DFT results

- missing sulfur atom with 2 added fluorine atoms near the monolayer-MoS2/amorphous-HfO2 interface, located in the single layer of MoS2, 1.5 Å off interface #1: HSE06+D3(BJ) (remark: one site in one model; this method missed its lab check) one third of the trace of the 95Mo hyperfine tensor A, atom with the most spin, charge state -1 55.7 MHz